Simulation summary

| compound | symmetry | theory | remark | result |
|---|---|---|---|---|
| Ta5WCr4 | P4/mmm | DFT (PBEsol) | without LO-TO splitting | ω$_{max}$(Γ) 284 cm-1 |
| RhAu$_{3}$Cu$_{4}$ | I4/mmm, #139 | MACE-MPA-0 (machine-learned potential) | - | bulk modulus K 141 GPa |